Calculated properties

Q: What does PBEsol ΔSCF on r²SCAN+rVV10 geometries give for a surface Ru atom (bonded to H and 9 Ru, and to C of the adsorbate; 0.1 Å above the adsorbate-free surface's top heavy atom) beside reacted MeCHO (split into C2H3O (on Ru) and H (on Ru)) on adsorbate-free Ru(0001) (surface concentration Γ = 0.99 nm⁻²) (remark: other products may be lower)?
A: The Ru 3d5/2 core-level binding energy (CLBE, Fermi-level reference, aligned to one measured peak) is 279.78 eV and the Ru 3d5/2 CLS relative to the substrate component is -0.21 eV.